DFT results

Q: What does PBEsol give for a neutral In-site vacancy (V_In) in Rh2PtIn (space group I4/mmm, no. 139) (relative to the pure elements, supercell of 32 atoms)?
A: The formation energy is 3.0 eV.

Q: What does SevenNet-l3i5 (machine-learned potential) give for a neutral Al-site vacancy (V_Al) (site 1 of 2) in HgAl2SeTe3 (space group P1, no. 1) (relative to the pure elements, supercell of 35 atoms)?
A: The formation energy is 2.2 eV.

Task: estimate the PBEsol result for a neutral Si-site vacancy (V_Si) in ScCu2Si2 (space group I4/mmm, no. 139) (relative to the pure elements, supercell of 25 atoms).
Answer: formation energy 2.0 eV

Q: What does r2SCAN+SOC give for a neutral Mg-on-Y antisite defect (Mg_Y) in Mg3Y3IrPt2 (space group P31m, no. 157) (relative to the pure elements, supercell of 27 atoms) (remark: doubtful: it includes the strain energy of another functional's geometry)?
A: The formation energy is 1.1 eV.

Q: What does LDA give for a neutral Te-site vacancy (V_Te) in HgGa2Se3Te (space group P1, no. 1) (relative to the pure elements, supercell of 35 atoms) (remark: doubtful: it includes the strain energy of another functional's geometry)?
A: The formation energy is 2.1 eV.

Task: estimate the vdW-DF2 result for neutral interstitial Ni (Ni_i) in Hf2Ni2Si3 (space group P21/m, no. 11) (relative to the pure elements, supercell of 28 atoms) (remark: doubtful: it includes the strain energy of another functional's geometry).
Answer: formation energy 2.6 eV

Q: What does LDA give for a neutral Pb vacancy in K2PbZrTe4 (space group P2/m) (32-atom cell, from the pure elements) (remark: doubtful: it includes the strain energy of another functional's geometry)?
A: The formation energy is 2.5 eV.

Q: What does r²SCAN give for a neutral In-site vacancy (V_In) (site 2 of 2) in ordered In0.75Al0.25As (space group Amm2, no. 38) (relative to the pure elements, supercell of 32 atoms)?
A: The formation energy is 3.8 eV.

Q: What does MACE-MPA-0 (machine-learned potential) give for a neutral Pd-site vacancy (V_Pd) in SrPdF6 (space group R-3, no. 148) (relative to the pure elements, supercell of 32 atoms)?
A: The formation energy is 9.6 eV.

Task: estimate the PET-MAD-S 1.6 (machine-learned potential) result for a neutral Ga-site vacancy (V_Ga) (4-fold site) in La2Ir4CuGa3 (space group P-4m2, no. 115) (relative to the pure elements, supercell of 30 atoms).
Answer: formation energy 2.6 eV

Task: estimate the HSE06 result for neutral F in an interstitial position (F_i) in CrSb3S8 (space group R-3m, no. 166) (relative to the pure elements, supercell of 24 atoms) (remark: doubtful: it includes the strain energy of another functional's geometry).
Answer: formation energy -0.4 eV

Q: What does PBEsol give for neutral interstitial Pt (Pt_i) in Sr6RhPt (space group P-31c, no. 163) (relative to the pure elements, supercell of 32 atoms)?
A: The formation energy is -1.1 eV.